Calculated properties

interstitial H in a stack of monoclinic HfO2(010) between TiN(001) electrodes with 3.7 more O per nm² (4.5 Å from the electrode's outer plane at interface 1, in the monoclinic HfO2, 9.4×10¹³ per cm²) was studied in HSE (remark: one site in one model; only one void was searched; not checked against measurements), where its defect formation energy, EF set by the metal electrode, μ from the total energy of the H₂ molecule equals 0.61 eV.